Computed values

| formula | space group | functional | result |
|---|---|---|---|
| SrSn(PO4)2 | C2/c | DFT-r2SCAN | hole mass (at 25° from the normal to the ab plane) 1.5 m_e; hole mass (along b) 2.3 m_e; hole mass (at 25° from a) 6.8 m_e |
| Tl3Bi2ScS6 | C2/m | r2SCAN+rVV10 | hole mass (normal to the ab plane) 0.41 m_e; hole mass (along a) 0.91 m_e; hole mass (along b) 0.95 m_e |
| K2ZnPH | P2_1/m | DFT-r2SCAN | hole mass (along b) 0.69 m_e; hole mass (along c) 3.6 m_e; hole mass (normal to the bc plane) 42 m_e |
| SrPtOsO6 | P312 | DFT-r2SCAN | hole mass (in the ab plane) 5.4 m_e; hole mass (along c) 7.2 m_e |
| Ce2O(PO4)2 | Cmce | DFT-r2SCAN | hole mass (along b) 2.9 m_e; hole mass (along a) 7.5 m_e; hole mass (along c) 12 m_e |
| Ba2(CN2)F2 | P-3m1 | DFT-r2SCAN | hole mass (in the ab plane) 17 m_e; hole mass (along c) 33 m_e |
| Sr2ScGaO5 | Cmc2_1 | DFT-r2SCAN | hole mass (along c) 1.5 m_e; hole mass (along a) 4.2 m_e; hole mass (along b) 7.5 m_e |
| BiWSbO6 | C2 | DFT-r2SCAN | hole mass (at 5° from the normal to the ab plane) 1.5 m_e; hole mass (at 5° from a) 3.8 m_e; hole mass (along b) 4.6 m_e |
| LuMg2MnH8 | P-3m1 | DFT-r2SCAN | hole mass (in the ab plane) 3.7 m_e; hole mass (along c) 2.1 m_e |
| K3NaSn2O6 | C2/m | DFT-r2SCAN | hole mass (at 6° from [101]) 2.9 m_e; hole mass (along b) 8.0 m_e; hole mass (at 13° from [10−1]) 11 m_e |
| Ca2ScPuO6 | P2_1/c | DFT-r2SCAN | hole mass (at 25° from [101]) 4.6 m_e; hole mass (along b) 7.3 m_e; hole mass (at 11° from [10−1]) 20 m_e |
| SbNS2F6 | C2/m | r2SCAN+rVV10 | hole mass (along b) 2.2 m_e; hole mass (at 9° from the normal to the bc plane) 3.5 m_e |
| Ba2ErInS5 | Cmc2_1 | r2SCAN+rVV10 | hole mass (along b) 0.71 m_e; hole mass (along c) 2.9 m_e; hole mass (along a) 3.3 m_e |
| Na2NiRhF8 | Cmmm | r2SCAN+U | hole mass (along c) 2.6 m_e; hole mass (along a) 2.7 m_e |
| ordered TiI1.5Cl0.5 | Pmn2_1 | r2SCAN+U+rVV10 | hole mass (along a) 5.4 m_e; hole mass (along b) 8.9 m_e |
| NaFeCl14 | P1 | r2SCAN+rVV10 | hole mass (at 15° from the normal to the bc plane) 3.3 m_e; hole mass (at 4° from [01−1]) 17 m_e; hole mass (at 13° from [1−1−1]) 26 m_e |
| LaYCu2O2S2 | P4mm | DFT-r2SCAN | hole mass (in the ab plane) 0.90 m_e; hole mass (along c) 4.0 m_e |
| CsPaOBr4 | C2/m | r2SCAN+rVV10 | hole mass (along b) 0.68 m_e; hole mass (at 2° from [10−1]) 2.8 m_e; hole mass (at 23° from [101]) 2.9 m_e |
| Mg2AlVO6 | R3 | DFT-r2SCAN | hole mass (in the ab plane) 1.8 m_e; hole mass (along c) 6.5 m_e |
| samarium oxyfluoride | Pnma | DFT-r2SCAN | hole mass (along c) 1.3 m_e; hole mass (along b) 1.3 m_e; hole mass (along a) 3.3 m_e |
| BaBe2(AsO4)2 | P-3m1 | DFT-r2SCAN | hole mass (in the ab plane) 1.2 m_e |
| Na2BaCeBr8 | P2/m | r2SCAN+rVV10 | hole mass (at 9° from [101]) 0.53 m_e; hole mass (at 9° from [10−1]) 6.3 m_e |
| Tl(H2)(SeH) | P21/c | r2SCAN+rVV10 | hole mass (at 22° from a) 1.4 m_e; hole mass (along b) 1.7 m_e; hole mass (at 18° from [101]) 2.5 m_e |
| C12H7Br2N | P2_1 | r2SCAN+rVV10 | hole mass (at 9° from c) 5.8 m_e; hole mass (along b) 9.7 m_e; hole mass (at 9° from the normal to the bc plane) 20 m_e |
| C19H18O3 | P-1 | r2SCAN+rVV10 | hole mass (at 5° from b) 7.2 m_e; hole mass (at 17° from [10−1]) 19 m_e; hole mass (at 23° from the normal to the ab plane) 44 m_e |
| BaAg2ZrS4 | I222 | r2SCAN+rVV10 | hole mass (along c) 0.32 m_e; hole mass (along a) 0.53 m_e; hole mass (along b) 0.54 m_e |
| NaIn2NpCl6 | C2/m | r2SCAN+rVV10 | hole mass (along b) 22 m_e; hole mass (at 7° from [10−1]) 38 m_e |
| K2SmP2S7 | C2 | r2SCAN+rVV10 | hole mass (along b) 0.83 m_e; hole mass (along a) 1.6 m_e; hole mass (normal to the ab plane) 16 m_e |
| KIn4Br5 | I4/m | r2SCAN+rVV10 | hole mass (in the ab plane) 0.94 m_e; hole mass (along c) 0.30 m_e |
| Rb2Sm2ZrSe6 | C2/m | r2SCAN+rVV10 | hole mass (along b) 0.45 m_e; hole mass (along a) 0.51 m_e; hole mass (normal to the ab plane) 12 m_e |
| Na2TlPuO6 | P21/c | DFT-r2SCAN | hole mass (at 8° from the normal to the ab plane) 2.1 m_e; hole mass (along b) 3.0 m_e; hole mass (at 8° from a) 3.1 m_e |
| zinc phosphate | P-1 | DFT-r2SCAN | hole mass (at 13° from [1−11]) 1.3 m_e; hole mass (at 21° from [1−1−1]) 2.3 m_e; hole mass (at 20° from [110]) 2.7 m_e |